DFT results

We ran HSE06 on r²SCAN geometries on an excess Mg atom in non-crystalline InGaZnO₄ (E_F = E_g/2 above the VBM) (remark: not checked against measurements; a learned potential made the glass) and found that its equilibrium charge state is 2 e.
We ran r2SCAN meta-GGA on an excess Co atom in non-crystalline InGaZnO₄ (E_F = E_g/2 above the VBM) (remark: not checked against measurements; a learned potential made the glass) and found that its equilibrium charge state is 2 e.
When an extra Al atom in amorphous Zn2SiO4 (Fermi level at mid-gap) is calculated with HSE06 on r²SCAN geometries (remark: not checked against measurements; a learned potential made the glass), the equilibrium charge state is 3 e.
We ran r2SCAN meta-GGA on an extra K atom in amorphous TiO2 (Fermi level at mid-gap) (remark: not checked against measurements; a learned potential made the glass) and found that its equilibrium charge state is 1 e.
We ran r2SCAN meta-GGA on an excess Al atom in non-crystalline Zr₂Al₂O₇ (E_F = E_g/2 above the VBM) (remark: not checked against measurements; a learned potential made the glass) and found that its equilibrium charge state is 3 e.
We ran r²SCAN+rVV10 on r²SCAN geometries on an interstitial Ca atom in normal-density a-SiO₂ generated by bond switching (E_F = E_g/2 above the VBM) (remark: not checked against measurements; the glass is a bond-switching model) and found that its equilibrium charge state is 2 e.
When In dissolved interstitially in amorphous silicon nitride SiN:H with 20% H (E_F = E_g/2 above the VBM) is calculated with PBEsol on r²SCAN geometries (remark: not checked against measurements; the glass is a bond-switching model; the guest binds to a flaw of the glass in some cells), the equilibrium charge state is 1 e.
When an interstitial K atom in sp²-bonded a-BN (E_F = E_g/2 above the VBM) is calculated with HSE06 on r²SCAN geometries (remark: not checked against measurements; the glass is a bond-switching model; the guest binds to a flaw of the glass in some cells), the equilibrium charge state is 1 e.
We ran HSE06 on r²SCAN geometries on interstitial Fe at the perfect 60° dislocation in Si [Fd3̄m, no. 227] (Burgers vector 1/2⟨110⟩, line along ⟨110⟩, glide plane (111), core structure: glide set, with a 5/7 ring and its core atoms paired along the line, one defect per 15.4 Å of line) (remark: not checked against measurements) and found that its thermodynamically stable defect charge state at the core, midgap Fermi level is 1 e, its stable q (bulk site, E_F − E_V = E_g/2) is 1 e, its core-site defect level (+1/0) above bulk E_v is 0.65 eV and its Fermi level above the bulk VBM at which the defect in the bulk changes between charge states +1 and 0 is 0.75 eV.
We ran HSE06 on r²SCAN geometries on a single In atom inserted into the a-Si:H network at 10 at.% H (E_F = E_g/2 above the VBM) (remark: not checked against measurements; a learned potential made the glass; the cell was lower at charge 0, which isn't counted) and found that its equilibrium charge state is 1 e.
When an excess Li atom in non-crystalline LaAlO₃ (E_F = E_g/2 above the VBM) is calculated with PBEsol on r²SCAN geometries (remark: not checked against measurements; a learned potential made the glass), the equilibrium charge state is 1 e.
We ran r2SCAN meta-GGA on an excess Rh atom in non-crystalline SiO₂ (E_F = E_g/2 above the VBM) (remark: not checked against measurements; a learned potential made the glass) and found that its equilibrium charge state is 1 e.
We ran HSE06 on r²SCAN geometries on C interstitial at the Si-core 90° basal Shockley partial dislocation in SiC [P6₃mc, no. 186] (4H polytype, Burgers vector 1/3⟨1-100⟩, line along ⟨11-20⟩, glide plane (0001), core structure: glide set, with the double-period reconstruction, one defect per 12.3 Å of line) (remark: not checked against measurements) and found that its thermodynamically stable defect charge state at the core, midgap Fermi level is 0.00 e, its stable q (bulk site, E_F − E_V = E_g/2) is 0.00 e, its core-site defect level (+2/+1) above bulk E_v is 0.89 eV, its core-site defect level (+1/0) above bulk E_v is 1.54 eV, its core-site defect level (0/-1) above bulk E_v is 2.27 eV and its core-site defect level (-1/-2) above bulk E_v is 2.59 eV.
We ran PBEsol on r²SCAN geometries on an extra Ca atom in hydrogenated amorphous silicon nitride (SiN:H) with 20% H (Fermi level at mid-gap) (remark: not checked against measurements; the glass is a bond-switching model; no lower charge was tried; the guest binds to a flaw of the glass in some cells) and found that its equilibrium charge state is 0.00 e.
When an extra Ni atom in organosilicate glass (SiCOH) with two methyl groups to three Si (Fermi level at mid-gap) is calculated with r2SCAN meta-GGA (remark: not checked against measurements; the glass is a bond-switching model; a higher charge may be more stable), the equilibrium charge state is 1 e.
We ran DD-PBE0 on r²SCAN geometries on Cs dissolved interstitially in amorphous silicon nitride SiN:H with 20% H (E_F = E_g/2 above the VBM) (remark: not checked against measurements; the glass is a bond-switching model; the guest binds to a flaw of the glass in some cells) and found that its equilibrium charge state is 1 e.